PBEsol run on WS2, 2D sheet finished: electron affinity = 3.8 eV
PBE run on ReNa2IBr5, 2D sheet finished: magnetic moment = 0.3 μB/atom
r²SCAN run on PdPt4 (100) (No. 12), 4.0 Å film (remark: doubtful: it includes the strain energy of another functional's geometry) finished: surface energy = 2.0 J/m2
PBE run on RbC2N3 (No. 57), neutral N interstitial, 24-atom cell finished: calculated widest gap near the Fermi level = 3.134 eV, calculated gap between filled and empty levels = 0.832 eV
PBEsol run on Ga5AsSb4 (100) (No. 82), 9.5 Å film finished: electron affinity = 4.1 eV
HSE06 run on SnGeS2Te2, sheet finished: calculated band gap = 0.0 eV
LDA run on NbVS4 (No. 6), 2D sheet, 1 layer (remark: doubtful) finished: work function = 6.3 eV
PBEsol run on AlB3P4 (No. 215) finished: lattice constant a = 4.786 Å
rVV10 run on SiGe5C6 (10-10) (No. 157), 9.5 Å film finished: ionization potential = 4.7 eV
r²SCAN run on HfGe2SiO8 (No. 6) finished: formation energy = -2.5 eV/atom
r²SCAN run on Zn4MgTe5 (No. 8), Br on the Te site (site 5 of 5), 1 in 15 finished: lattice constant a = 7.625 Å, lattice constant b = 4.397 Å, lattice constant c = 17.97 Å, mean distance from the doped site to its 4 nearest neighbours = 2.788 Å, change in volume per atom = 0.889 %
r²SCAN run on Ag5SnPbO6 (P312), neutral Pb interstitial, 26-atom cell finished: largest shift of a host atom = 1.487 Å
HSEsol run on γ-PbCsI3 (010), 4.9 Å film finished: calculated smallest direct gap = 3.815 eV
revPBE run on PtInGa (F-43m) (remark: doubtful: it includes the strain energy of another functional's geometry) finished: formation energy = -0.4 eV/atom
PBEsol run on PtFe2Co3 (No. 25) finished: lattice constant a = 2.587 Å, lattice constant b = 3.483 Å, lattice constant c = 7.728 Å, density = 11.53 g/cm³, mean distance to the nearest neighbour = 2.453 Å, mean distance from Pt to its 12 nearest neighbours = 2.608 Å
revPBE run on Ga4PAs3 (No. 160), Sn on the As site (site 1 of 3), 1 in 12 (remark: doubtful: the moment doesn't fit the electron count, so bands are partly filled on this k-mesh) finished: net spin moment of the cell = 0.556 μB, largest spin moment on one atom = 0.080 μB